Simulation summary

Crystal; Symmetry; Case; Theory; Remark; Result
Sr₃Li intermetallic; Fm3̄m; -; DFT (PBEsol); -; ΔEf 0.09 eV/atom
CdZnTe2; P3m1; (11-20) surface, 6.6 Å film; DFT (PBEsol); -; E_surf 0.26 J/m²
cadmium zinc oxide (CdZn₃O₄); Pm; -; DFT (PBEsol); -; "unit-cell edge length a 5.370 Å; length of lattice vector b 3.299 Å; c-axis lattice parameter 5.803 Å; volumetric mass density 6.017 g cm⁻³; ⟨dNN⟩ 1.991 Å; average nearest-neighbor distance around Cd (CN = 4) 2.171 Å"
InAlAsSb; R3m; -; DFT (PBE); doubtful; density of states within about 0.2 eV of the Fermi energy 0.035 states/eV per atom
HfTi3N4; R-3m; neutral Hf vacancy, 32-atom cell; DFT (PBE); -; density of states within about 0.4 eV of the Fermi energy 0.363 states/eV per atom
sodium thallide (001); Fd3̄m; d_slab = 13.4 Å; DFT (PBE); -; E_surf 0.34 J/m²
InP; -; (110) film, about 12 Å thick, with As for the outermost P; BLYP+D3(BJ); -; electron affinity (EA) 3.42 eV
In₃Al₂As₄P; P1; -; DFT (PBEsol); -; average electron effective mass 0.05 m_0
InGaY2N4; P-42m; -; DFT (PBEsol); -; "calculated largest energy gap near the Fermi level 0.386 eV; calculated E_LUMO − E_HOMO 0.386 eV"
NiTe2; Pa-3; Co substituting for Ni, 1 in 8; PW91; doubtful: it includes the strain energy of another functional's geometry; ΔE_sub 0.11 eV
potassium yttrium cadmium arsenide (KYCdAs₂); Cmc2₁; -; PET-MAD-S 1.6 (machine-learned potential); -; "Hill shear modulus 24.37 GPa; Young's modulus E in the Hill approximation 62.43 GPa; highest Γ-point phonon frequency of the simulation cell 215.9 cm-1"
chalcopyrite AGS (110); -; d_slab = 4.1 Å; PW91; -; VBM depth below vacuum 6.35 eV
niobium diarsenide (100); C2/m; d_slab = 16.3 Å; DFT-LDA; -; WF 4.89 eV
tetragonal SrTiO3; I4/mcm; (100) surface, 11.1 Å film; r2SCAN meta-GGA; -; E_surf 1.18 J/m²
kochkarite (PbBi₄Te₇); -; neutral V_Bi defect (site 2 of 2), cell size N_atoms = 36; r2SCAN+D3(BJ); doubtful: the moment doesn't fit the electron count, so bands are partly filled on this k-mesh; "cell spin magnetic moment 2.533 μB; max. atomic spin moment ms 0.258 μB"
3R-WS2; R3m; sheet, 5 layers; optB88-vdW; -; energy of cleavage 0.46 J/m²